Computed values

At the r2SCAN level, H_i in an m-HfO₂(010) stack between TiN(001) electrodes with 3.7 O/nm² in excess (2.7 Å inside the electrode from interface 1, 9.4×10¹³ per cm²) (remark: one site in one model; not checked against measurements) shows a formation energy with EF at the electrode Fermi level, relative to H₂ molecules of 2.29 eV.
At the r2SCAN level, Si in place of Mo in the Mo(110)/SiO₂ (amorphous)/Mo(110) heterostructure with a surplus of 1.8 O per nm² (in the electrode's outer plane at interface 1, at a site bonded to 6 Mo + 2 O, 8.9×10¹³ per cm²) (remark: one site in one model; includes another atom's leaving its site; includes a wider rearrangement of the stack; not checked against measurements) shows a formation energy at the electrode's Fermi level (against Si and bcc Mo) of -1.38 eV.
According to LAK, Mg substituting for Hf in a stack of monoclinic HfO₂(010) sandwiched between Mo(110) electrodes with 5.6 extra O atoms/nm² (3.2 Å from the electrode's outer plane at interface 1, in the monoclinic HfO2, at a site bonded to 7 O, 9.4×10¹³ per cm²) (remark: one site in one model; not checked against measurements) has a formation energy at the electrode's Fermi level (against hcp Mg and hcp Hf) of 2.12 eV.
According to r2SCAN, W on Al's site in a stack of amorphous Al2O3 between W(110) electrodes with 6.2 more O per nm² (2.4 Å from the electrode's outer plane at interface 1, at a site bonded to 4 O, 8.8×10¹³ per cm²) (remark: one site in one model; includes another atom's leaving its site; not checked against measurements) has a formation energy at the electrode's Fermi level (against bcc W and fcc Al) of 5.42 eV.
At the HSE06 level, oxygen interstitial in an tungsten(110)/amorphous HfO₂/tungsten(110) stack (2.2 Å from the electrode's outer plane at interface 2, 8.8×10¹³ per cm²) (remark: one site in one model; includes another atom's leaving its site; includes a wider rearrangement of the stack; not checked against measurements) shows a formation energy with EF at the electrode Fermi level, relative to O₂ molecules of -4.65 eV.
At the LAK level, oxygen vacancy in TiN(001)/a-SiO₂/TiN(001) stack with 1.7 extra O atoms per nm² (8.3 Å from the electrode's outer plane at interface 2, in the amorphous SiO2, at a site bonded to 2 Si, 8.6×10¹³ per cm²) (remark: one site in one model; not checked against measurements) shows a formation energy with EF at the electrode Fermi level, relative to O₂ molecules of 6.46 eV, an E(O in the electrode on an inner N site, that N displaced towards or into the interface) − E(O at this site) of 4.27 eV, an E_scav(O), this site → pre-existing V_N in the electrode (negative = exothermic) of 1.94 eV and an E(O moved to nearer interface) − E(O at this site) of 2.13 eV.
According to PBEsol, Al on Ta's site in a stack of monoclinic HfO2(001) between TaN(001) electrodes (in the electrode's outer plane at interface 1, at a site bonded to 4 N + 1 O, 7.5×10¹³ per cm²) (remark: one site in one model; includes a wider rearrangement of the stack; not checked against measurements) has a formation energy at the electrode's Fermi level (against fcc Al and bcc Ta) of 0.18 eV.
At the LAK level, F_O point defect in a-HfO₂ sandwiched by Pt(111) contacts (2.7 Å from the electrode's outer plane at interface 1, at a site bonded to 2 Hf + 1 Pt, 9.9×10¹³ per cm²) (remark: one site in one model; run without spin; not checked against measurements) shows an E_f at the electrode's EF (F₂ and O₂ molecule references) of -1.10 eV.
According to HSE06, an orthorhombic Hf₀.₅Zr₀.₅O₂ MIM capacitor with (001)-oriented W electrodes and one O replaced by C (in the electrode's outer plane at interface 1, at a site bonded to 2 Hf + 1 W, 7.5×10¹³ per cm²) (remark: one site in one model; the defect moves or rebonds away from this site; not checked against measurements) has a defect formation energy (DFE) at the electrode's EF, w.r.t. C(graphite) and molecular O₂ of 3.67 eV.
According to r2SCAN, hydrogen interstitial in an ruthenium(0001)/amorphous Al₂O₃/ruthenium(0001) stack (3.1 Å inside the electrode from interface 1, 10.5×10¹³ per cm²) (remark: one site in one model; not checked against measurements) has a formation energy with EF at the electrode Fermi level, relative to H₂ molecules of 0.31 eV.
According to PBEsol, F on O's site in a stack of amorphous Al2O3 between Pt(111) electrodes (2.5 Å from the electrode's outer plane at interface 1, at a site bonded to 2 Al + 1 Pt, 9.9×10¹³ per cm²) (remark: one site in one model; not checked against measurements) has an E_f at the electrode's EF (F₂ and O₂ molecule references) of -0.82 eV.
According to HSE06, La on Si's site in a stack of amorphous SiO2 between W(110) electrodes with 1.8 more O per nm² (9.5 Å from the electrode's outer plane at interface 1, in the amorphous SiO2, at a site bonded to 4 O, 8.8×10¹³ per cm²) (remark: one site in one model; a lone defect's would differ; a hybrid's energy for a metal is a doubtful reference; not checked against measurements) has a formation energy at the electrode's Fermi level (against double hcp La and Si) of 0.54 eV.
According to PBEsol, O on N's site in a stack of monoclinic ZrO2(010) between TiN(001) electrodes (4.2 Å inside the electrode from interface 1, at a site bonded to 6 Ti, 9.2×10¹³ per cm²) (remark: one site in one model; not checked against measurements) has an E_f at the electrode's EF (O₂ and N₂ molecule references) of -1.72 eV.
According to HSE06, interstitial O in a stack of amorphous HfO2 and amorphous SiO2 between TiN(001) electrodes with 1.7 more O per nm² (2.0 Å from the electrode's outer plane at interface 1 (with the amorphous HfO2), 8.6×10¹³ per cm²) (remark: one site in one model; the defect moves or rebonds away from this site; includes a wider rearrangement of the stack; not checked against measurements) has a formation energy with EF at the electrode Fermi level, relative to O₂ molecules of -4.51 eV.
At the r2SCAN level, H substituting for O in an orthorhombic Hf₀.₅Zr₀.₅O₂ stack between TiN(111) electrodes with 5.6 nm⁻² excess O (1.2 Å from the electrode's outer plane at interface 2, at a site bonded to 3 Ti + 1 Zr, 6.3×10¹³ per cm²) (remark: one site in one model; not checked against measurements) shows an E_f at the electrode's EF (H₂ and O₂ molecule references) of 5.24 eV.
According to LAK, La_Si in an amorphous-SiO₂ stack between Ru(0001) electrodes carrying 1.1×10¹⁴ additional O per cm² (4.5 Å from the electrode's outer plane at interface 1, in the amorphous SiO2, at a site bonded to 4 O, 10.5×10¹³ per cm²) (remark: one site in one model; the defect moves or rebonds away from this site; includes another atom's leaving its site; includes a wider rearrangement of the stack; a lone defect's would differ; not checked against measurements) has a formation energy at the electrode's Fermi level (against double hcp La and Si) of -2.70 eV.
According to LAK, substitutional O_N in the a-Ta₂O₅-based stack between TiN(001) electrodes, O excess 5.2 nm⁻² (4.3 Å inside the electrode from interface 1, at a site bonded to 6 Ti, 8.6×10¹³ per cm²) (remark: one site in one model; not checked against measurements) has an E_f at the electrode's EF (O₂ and N₂ molecule references) of -1.63 eV.
At the r2SCAN level, Ti₃AlC(001)/m-HfO₂(001)/Ti₃AlC(001) stack with an interstitial N (in the electrode's outer plane at interface 1, 7.5×10¹³ per cm²) (remark: one site in one model; not checked against measurements) shows a formation energy with EF at the electrode Fermi level, relative to N₂ molecules of -2.76 eV.
According to LAK, substitutional O at the N site in an amorphous Al₂O₃ stack between TiN(001) electrodes (4.2 Å inside the electrode from interface 1, at a site bonded to 6 Ti, 8.6×10¹³ per cm²) (remark: one site in one model; not checked against measurements) has an E_f at the electrode's EF (O₂ and N₂ molecule references) of -1.71 eV.
According to LAK, an oxygen vacancy in an O-rich Mo(110)/a-Al₂O₃/Mo(110) stack (6.2 additional O per nm²) (9.6 Å from the electrode's outer plane at interface 2, in the amorphous Al2O3, at a site bonded to 3 Al, 8.9×10¹³ per cm²) (remark: one site in one model; includes a wider rearrangement of the stack; not checked against measurements) has a formation energy with EF at the electrode Fermi level, relative to O₂ molecules of 6.43 eV, an energy to transfer this site's O into an inner interstitial site of the electrode (negative if energetically favourable) of 5.41 eV and an E(O moved to nearer interface) − E(O at this site) of 2.37 eV.
According to HSE06, N on O's site in a stack of amorphous Al2O3 between TaN(001) electrodes with 4.8 more O per nm² (2.1 Å from the electrode's outer plane at interface 1, at a site bonded to 2 Al + 1 Ta, 8.0×10¹³ per cm²) (remark: one site in one model; not checked against measurements) has an E_f at the electrode's EF (N₂ and O₂ molecule references) of 3.18 eV.
According to LAK, O on N's site in a stack of amorphous SiO2 between TaN(001) electrodes with 4.0 more O per nm² (3.5 Å inside the electrode from interface 2, at a site bonded to 6 Ta, 8.0×10¹³ per cm²) (remark: one site in one model; the defect moves or rebonds away from this site; not checked against measurements) has an E_f at the electrode's EF (O₂ and N₂ molecule references) of -2.13 eV.